Crystal	Space group	Method	Result	measured
tetragonal CaGdMg2Au4	P4/mmm	r2SCAN meta-GGA	net magnetization 0.9 Bohr magnetons per atom	-
zinc-blende copper(I) bromide	-	r2SCAN meta-GGA	r2SCAN electronic dielectric constant 5.12	electronic permittivity 4.08 (square of refractive index)
monoclinic MgBe2BP3O12	C2	HSE06 hybrid DFT	computed E_g^dir 7.95 eV; density 2.62 g/cc; E_compound − E_competing phases 36 meV/atom	-
Cu2Sb	P4/nmm	r2SCAN meta-GGA	net magnetization 0.0 Bohr magnetons per atom	-
monoclinic NiS3	P2_1	DFT (PBE)	net magnetization 0.0 Bohr magnetons per atom	-
cubic Cs2CaBeF6	Fm-3m	r²SCAN0	net magnetization 0.0 Bohr magnetons per atom	-
monoclinic lithium nickel oxide (111) surface	P2_1/c	learned potential, on a structure that it relaxed and DFT didn't	adsorption energy of atomic oxygen with the structure optimized and evaluated by a machine-learning potential 3.48 eV; MLIP adsorption energy of OH (MLIP-relaxed structure) 1.39 eV; MLIP adsorption energy of OOH (MLIP-relaxed structure) 4.59 eV	-
tetragonal La3Mg	P4/mmm	DFT (PBE)	net magnetization 0.0 Bohr magnetons per atom	-